TaPd6Al (P4/mmm, no. 123) (-1% [001] uniaxial strain) was studied in PET-OMat-S (machine-learned potential), where its energy relative to the unstrained cell equals 0.697 meV/atom and its uniaxial stress, positive in tension equals -1.423 GPa. Within PET-OMat-S (machine-learned potential), MnTiF6 (P-1, no. 2) ((010)-plane biaxial strain: -2%) is found to have an energy relative to the unstrained cell of 1.759 meV/atom and a mean in-plane stress, positive in tension of -0.939 GPa. Sn2Ge3Se2Te3 (Imm2, no. 44) (+1.5% [001] uniaxial strain) was studied in PET-OMat-S (machine-learned potential), where its energy relative to the unstrained cell equals 0.528 meV/atom and its uniaxial stress, positive in tension equals 0.360 GPa. Within PBEsol, Ca2MoSeO8 (I-4, no. 82) (strained +3.6% in shear between [110] and [001]) is found to have an energy relative to the unstrained cell of 1.813 meV/atom and a shear stress of 1.282 GPa. CuAl2O4 spinel (+1% [111] uniaxial strain) was studied in MACE-MPA-0 (machine-learned potential), where its energy relative to the unstrained cell equals 0.731 meV/atom and its uniaxial stress, positive in tension equals 2.412 GPa. Mg3HgZn4Se8 (P3m1, no. 156) (-3% (0001) biaxial strain, out-of-plane dimension fixed) was studied in PBEsol, where its energy relative to the unstrained cell equals 18.95 meV/atom and its mean in-plane stress, positive in tension equals -4.264 GPa. Mg2Hg3Te5 (I-4m2, no. 119) ((001)-plane biaxial strain: +0.8%) was studied in PBEsol, where its energy relative to the unstrained cell equals 0.499 meV/atom and its mean in-plane stress, positive in tension equals 0.292 GPa. Ge3Sn2SeTe4 (Imm2, no. 44) (+3% (001) biaxial strain, out-of-plane dimension fixed) was studied in SevenNet-l3i5 (machine-learned potential), where its energy relative to the unstrained cell equals 16.41 meV/atom and its mean in-plane stress, positive in tension equals 2.780 GPa. Within SCAN+rVV10, fcc Ar (+1.6% (111) biaxial strain, out-of-plane dimension fixed) is found to have an energy relative to the unstrained cell of -0.762 meV/atom and a mean in-plane stress, positive in tension of 0.208 GPa. Hf3AuN (Pm-3m) (+2% biaxial strain in the (110) plane, other dimensions held) was studied in PET-OMat-S (machine-learned potential), where its energy relative to the unstrained cell equals 15.57 meV/atom and its mean in-plane stress, positive in tension equals 6.996 GPa. Within PBEsol+D3, MgHg5S2Te4 (P3m1, no. 156) (+2.4% (0001) biaxial strain, out-of-plane dimension fixed) is found to have an energy relative to the unstrained cell of 13.83 meV/atom and a mean in-plane stress, positive in tension of 2.976 GPa. Within MACE-MPA-0 (machine-learned potential), Cu4AlGa2BS8 (C2, no. 5) ((001)-plane biaxial strain: -1%) is found to have an energy relative to the unstrained cell of 1.607 meV/atom and a mean in-plane stress, positive in tension of -1.460 GPa. TlGaSeTe (P-6m2, no. 187) ((0001)-plane biaxial strain: -4.5%) was studied in r²SCAN+D3(BJ) (remark: doubtful), where its energy relative to the unstrained cell equals 21.76 meV/atom. MgZn2O3 (P-3m1, no. 164) ((0001)-plane biaxial strain: +1.6%) was studied in r2SCAN, where its energy relative to the unstrained cell equals 5.301 meV/atom and its mean in-plane stress, positive in tension equals 5.527 GPa. SrZnBiF (P4/nmm, no. 129) ((001)-plane biaxial strain: +1.5%) was studied in SevenNet-l3i5 (machine-learned potential), where its energy relative to the unstrained cell equals 2.195 meV/atom and its mean in-plane stress, positive in tension equals 0.947 GPa. MgAu2Ga (Fm-3m, no. 225) (+2.4% (001) biaxial strain, out-of-plane dimension fixed) was studied in PBEsol (remark: doubtful), where its energy relative to the unstrained cell equals 10.84 meV/atom.